First-principles data

Within optB88-vdW on rev-vdW-DF2 geometries, an ordered monolayer of the amine C10H6F17N (R-NH2 → RNH2*, R = 1H,1H,2H,2H-perfluorodecyl) on adsorbate-free Pd(111) surface (areal density 3.05 nm⁻², 1-molecule supercell) (remark: not checked against measurements; r2SCAN+rVV10's magnetism here may be an artefact) is found to have a SAM formation energy per molecule vs the unfunctionalized surface and gas-phase precursor (negative if exothermic) of -2.14 eV.

Within r2SCAN on HSE06 geometries, the strontium-tantalum pair (Sr_Hf–Ta_Hf) in polar orthorhombic hafnia (Pca21) (q = 0, S = 1/2, approximately C1 symmetry) (remark: this charge is never the stable one; the electron may be partly the host's own) is found to have a net unpaired spin on all hafnium atoms combined of -0.02 electrons, a net unpaired spin on all oxygen atoms combined of 1.00 electrons, a net unpaired spin on all strontium atoms combined of 0.02 electrons and a net unpaired spin on all tantalum atoms combined of 0.00 electrons.

Migration of the chlorine interstitial in Ti2AlC (P63/mmc) was studied in RPBE on rescaled r2SCAN geometries (remark: not checked against measurements; a lower path may have been missed), where its 3D migration energy barrier Em without zero-point correction equals 4.52 eV and its Em for 3D diffusion (incl. r2SCAN ZPE) equals 4.51 eV.

Ni at the Σ9 symmetric tilt GB in fcc Rh with boundary plane (114) and tilt axis [1-10] (substitutional at Rh site, 0.82 solute atoms/nm²) was studied in LDA + Landauer transport (remark: the same calculation in r2SCAN missed its lab check on pure metals' clean boundaries; what a magnetic solute adds depends strongly on the functional; the functionals differ on the solute's moment; may not be converged; its magnetic state is unsure), where its spin-up specific resistance equals 0.835 fΩ m² and its specific resistance for spin-down electrons equals 0.835 fΩ m².